Calculated properties

DFT (PBEsol) predicts that AlRu₈Ti₃ (R3m) has a ρ_calc of 9.135 g/cc, an average nearest-neighbor distance ⟨d_NN⟩ of 2.638 Å, a lattice parameter a of 5.013 Å, a c of 24.54 Å and an average nearest-neighbor distance at the 16-coordinate Ti site of 2.972 Å.
r2SCAN meta-GGA gives CdO (Fm3̄m) a ρ_calc of 8.087 g/cc, an average nearest-neighbor distance ⟨d_NN⟩ of 2.362 Å, a lattice parameter a of 4.725 Å and an average nearest-neighbor distance at the 6-coordinate Cd site of 2.362 Å. When CdO (Fm-3m) is measured, the density is 8.15 g/cm³ (rock-salt) and a = 4.69 Å.